rhombohedral Mg2Zn5Se2Te5 in R3m, rhombohedral, on the lattice of Mg2Cd5Se2Te5 by DFT-HSE06 -> calculated band gap 1.28 eV
monoclinic C7H8N4Te in P21, monoclinic by SCAN -> calculated min. direct gap 1.865 eV
orthorhombic Sr3GeO in Pnma, orthorhombic, +1.2% uniaxial strain along [010] by PBEsol0 (remark: doubtful: the k-mesh, or the interpolation on it, may be too coarse) -> calculated min. direct gap 1.389 eV
monoclinic Pd2PtC2 in C2, monoclinic, -4.5% biaxial strain in the (010) plane, other dimensions held by DFT-r2SCAN (remark: doubtful) -> strain-induced change in total energy 78.30 meV atom⁻¹
triclinic PbAs2O2F8 in P-1, triclinic by DSH -> calculated band gap 7.40 eV
rhombohedral Zr3NO in R-3, rhombohedral, +3.38% shear strain between [1-100] and [0001] by DFT-r2SCAN -> mean NN distance 2.242 Å, d_min(N–first shell) 2.223 Å, maximum distance from N to its first-shell neighbors 2.317 Å
rhombohedral Ni2S3 (dinickel trisulfide) in R-3m, rhombohedral, at 4.5 GPa by rev-vdW-DF2 -> volume per atom 14.1 Å³ per atom
tetragonal AgGa2PSe2 in I-4m2, tetragonal, -0.5% biaxial strain in the (001) plane by DFT-PBEsol -> volume per atom 22.7 Å³ per atom
KCs3I4 in Cmmm by DFT-r2SCAN -> formation enthalpy -1.87 eV atom⁻¹
ZnS in P42/mnm by DFT-PBEsol -> D_calc 3.991 g/cm^3, mean NN distance 2.296 Å, unit-cell parameter a 6.523 Å, c-axis lattice parameter 3.811 Å, average Zn-site bond length (4 nearest neighbors) 2.327 Å [lab value: ZnS (wurtzite, P63mc): density = 4 g/cm³ (specific gravity)]
rhombohedral Na4Co3IrTe8 in R-3m, rhombohedral by DFT-HSE06 (remark: doubtful) -> calculated band gap 0.21 eV
orthorhombic VRu5 in Cmmm, orthorhombic by PBEsol+DMFT -> maximum dynamically screened moment of a d shell in the paramagnetic state 0.170 μB, largest unscreened (instantaneous) d-shell local moment 1.831 μB, quasiparticle mass enhancement 1.224
trigonal Co8NiAg in P3m1, trigonal, +2% biaxial strain in the (11-20) plane by DFT-PBEsol -> volume per atom 11.3 Å³ per atom
orthorhombic CsErCdTe3 in Cmcm, orthorhombic, +1.5% uniaxial strain along [001] by DFT-PBEsol -> net magnetic moment μ 0.45 μ_B/atom
triclinic C12H16Cl2AuN4O2 in P-1, triclinic, at 2 GPa by BEEF-vdW -> calculated band gap 0.00 eV
tetragonal MnCu7 in I4/mmm, tetragonal by PBEsol+DMFT -> maximum dynamically screened moment of a d shell in the paramagnetic state 3.513 μB, largest unscreened (instantaneous) d-shell local moment 3.641 μB
YWO4 in Cmmm by DFT (LDA) -> electronic density of states near the Fermi level (within about 0.2 eV) 0.445 states/eV per atom
monoclinic Y2Mn2Ga2B in C2/m, monoclinic by DFT-HSE06 -> calculated band gap 0.00 eV
cubic NbGaF3 in Pm-3m, cubic by DFT (LDA) -> volume per atom 14.3 Å³ per atom
LiNbIrAl in P-42m, +1.6% biaxial strain in the (100) plane by DFT-PBEsol -> volume per atom 14.8 Å³ per atom
rhombohedral PtIr2Ge4 in R-3m, rhombohedral by MACE-MPA-0 (machine-learned potential) -> K_0 152 GPa
tetragonal ordered Sn0.0625Ge0.125Si0.8125 in P-42m, tetragonal by SG4 -> formation enthalpy 0.04 eV atom⁻¹
monoclinic C3H9ISn in P21/m, monoclinic, at 4.5 GPa by r²SCAN+D3(BJ) (remark: doubtful: the cells may differ in a second way, such as a distortion that only some of them made, so their differences needn't come from the stated change; without LO-TO splitting) -> top zone-centre optical mode 3219 cm^-1
RuAl3 in P63/mmc, +2% biaxial strain in the (11-20) plane by DFT-HSE06 -> electronic density of states near the Fermi level (within about 0.2 eV) 0.204 states/eV per atom